Computed values

- Sc5PSe4(100) surface [I4/m], 4.3 Å film: DFT-HSE06 theoretical bandgap 0.00 eV
- Ti6Bi2N [P-3m1]: MS-B86bl DOS within ~0.4 eV of E_F 0.995 states/eV per atom
- NbWMo2 [Immm], (100) surface, 7.9 Å film: DFT-PBEsol work function φ 4.04 eV
- V9Te8 [P1]: DFT (LDA) theoretical bandgap 0.00 eV
- thallium(I) fluoride [Pbcm], two-dimensional structure, 2 layers: r2SCAN+rVV10 cleaving energy 0.34 J/m2
- Y6PAs5 [C2/m], Sr_Y (site 1 of 2), 1 in 18: DFT-r2SCAN lattice constant a 7.139 Å, cell parameter along the b axis 12.36 Å, unit cell dimension c 7.131 Å, average nearest-neighbor distance at the 6-coordinate dopant site 3.010 Å, relative variation of the volume per atom 1.337 %
- La438 [I4/mmm]: PBEsol+DMFT largest long-lived d-shell local moment in the paramagnetic state 0.484 μ_B, largest unscreened (instantaneous) d-shell local moment 1.055 μ_B
- Co2Fe3 [I4/mmm], V_Fe^0 (next to 4 Co and 4 Fe), 25-atom cell, Fe-rich: SevenNet-l3i5 (machine-learned potential) E_form 2.27 eV
- copper antimony disulfide(001) surface [C2/c], 5.3 Å film: DFT-PBEsol mean NN distance 2.324 Å, film thickness t from the outermost nuclear positions 2.994 Å, minimum distance between any two atoms 2.247 Å
- Hf4Se5S3 [Pm]: r2SCAN+D3(BJ) atomic volume 24.5 Å³ per atom
- In2MnZr6 [P-62m], Zr_i^0, 27-atom cell, from the pure elements: DFT-HSE06 (remark: doubtful: it includes the strain energy of another functional's geometry) E_form 3.09 eV
- Ga3Al3In2Te4S4 [Cm]: LC-ωPBE+SOC (remark: doubtful: it includes the strain energy of another functional's geometry) enthalpy of mixing ΔH_mix from the P3m1 end members InGa3Te2S2 and InAl3Te2S2 -9.089 meV atom⁻¹
- Ga4Ni3Sr3 [R3m]: DFT-r2SCAN lattice constant a 10.31 Å, unit cell dimension c 6.941 Å, D_calc 5.597 g/cc, mean NN distance 2.588 Å, minimum distance between any two atoms 2.349 Å
- ZnLa3O6 [Cmc2_1], Zn_La^0 (site 1 of 2), 40-atom cell: DFT-r2SCAN DOS within ~0.4 eV of E_F 0.955 states/eV per atom
- Hg2Cd3SeTe4 [Imm2]: MACE-MPA-0 (machine-learned potential) bulk elastic modulus 35 GPa
- IrCu8 [I4/mmm], neutral Ir-on-Cu antisite (next to 11 Cu and 1 Ir), 27-atom cell, Ir-rich: DFT-r2SCAN E_form 0.60 eV